Simulation summary

Q: What does WC give for intermetallic CoAg (11-20) [#166] (5.4 Å slab)?
A: The work function φ is 4.01 eV.

Task: estimate the DFT (LDA) result for a copper dopant on a gold site (CuAu) in delta-SnAu [#194] (25% Cu doping).
Answer: electronic density of states near the Fermi level (within about 0.4 eV) 0.338 states/eV per atom

Q: What does DFT (PBEsol) give for a gallium dopant on a silicon site (GaSi) (next to 1 Ge, 4 Si and 5 W) in W3Ge2Si4 [#12] (6.25% Ga doping)?
A: The a-axis lattice constant is 12.15 angstrom, the lattice parameter b is 4.579 angstrom, the unit-cell edge length c is 4.593 angstrom, the average nearest-neighbor distance at the 10-coordinate dopant site is 2.661 angstrom and the change in average atomic volume is 0.422 %.

Task: estimate the hybrid DFT (HSE06) result for In3P2As (010) [#44] (6.4 Å slab).
Answer: calculated energy band gap 1.13 eV

Q: What does DFT (PBEsol) give for Ge2Sb2Te5 [#8]?
A: The a-axis lattice constant is 13.36 angstrom, the lattice parameter b is 6.010 angstrom, the unit-cell edge length c is 9.436 angstrom, the theoretical density is 6.333 g/cm^3, the mean nearest-neighbor separation is 2.849 angstrom and the β (conventional cell) is 134.7 °.
Experimentally, Ge2Sb2Te5 (trigonal, P-3m1) has a density of 6.35 g/cm³ (single crystal, X-ray density).

Q: What does DFT (r2SCAN) give for the (001) surface of YB12 [Fm-3m] (7.5 Å film)?
A: The electronic density of states near the Fermi level (within about 0.2 eV) is 0.301 states/eV per atom.

Task: estimate the DFT (PBE) result for the (110) surface of Na2HgO2 [I4/mmm] (7.4 Å film).
Answer: γ_surf 0.22 J m-2

Task: estimate the DFT (PBE) result for ordered Ta0.25Nb0.75Ru [#65] (remark: without LO-TO splitting).
Answer: highest Γ-point phonon frequency 246 cm⁻¹

Q: What does DFT (LDA) give for a free-standing 2D crystal of TiHfS2Se2 [#10] (1-layer slab)?
A: The calculated energy band gap is 0.00 eV.

Task: estimate the r²SCAN+D3(BJ) result for a free-standing 2D crystal of ordered Hf0.5Zr0.5S2 [#12] (2L).
Answer: calculated minimum vertical band gap 1.482 eV

Q: What does rSCAN give for Bi substituting for Pb in Pb2SnS3 [P-3m1] (1 in 8)?
A: The calculated maximum bandgap in the neighbourhood of the Fermi energy is 0.393 eV and the calculated E_LUMO − E_HOMO is 0.000 eV.

Task: estimate the PBE+D3(BJ) result for ordered Ge0.5Si0.5O2 (010) [#65] (6.1 Å slab).
Answer: ionization energy 7.96 eV

Q: What does DFT (PBE) give for a neutral Mg vacancy (4-fold site) in Mg2Ti3O8 [P63mc] (26-atom cell, from the pure elements) (remark: doubtful: it includes the strain energy of another functional's geometry)?
A: The formation enthalpy is 8.14 eV.

Task: estimate the CHGNet 0.3.0 (machine-learned potential) result for the (100) surface of titanium niobium oxide TiNbO4 [#119] (3.9 Å slab).
Answer: γ_surf 0.44 J m-2

Q: What does PET-MAD-S 1.6+D3(BJ) (machine-learned potential) give for the (10-11) surface of hexagonal diamond (C) (d_slab = 8.7 Å, hydrogen termination)?
A: The excess energy per unit surface area vs. the bulk and free H2 molecules is -0.697 J m-2.

Q: What does DFT (r2SCAN) give for polar orthorhombic ZrO2?
A: The calculated maximum bandgap in the neighbourhood of the Fermi energy is 4.402 eV and the calculated E_LUMO − E_HOMO is 4.402 eV.
In experiments on ZrO2 (phase not stated), the band gap is 5.8 eV.